Computed values

r2SCAN on HSE06 geometries run on A-type La₂O₃, substitutional Co on the La site, charge 0, spin 2, about Cs symmetry, nucleus: La with 7 O at 2.37 to 2.83 Å, 3.95 Å from the atom with the most spin, mean of 2 alike (remark: hardly checked against measurements for such a metal; the isotropic part lacks core polarization) finished: A_iso(¹³⁹La) = 5.28 MHz, ¹³⁹La dipolar hyperfine term A_dip (A∥ = A_iso + 2A_dip) = 0.75 MHz